BN (space group F4̄3m), B-site vanadium, charge -1, spin 3/2, about C3v symmetry, nucleus: B with 4 N at 1.51 to 1.59 Å, 2.6 Å from the atom with the most spin, mean of 6 alike | PBEsol on HSE06 geometries | isotropic ¹¹B hyperfine coupling constant 5.09 MHz | dipolar hyperfine coupling T of ¹¹B (A∥ = a_iso + 2T) 0.93 MHz | e²qQ/h for ¹¹B -0.40 MHz | Voronoi atomic spin population ρ 0.020 electrons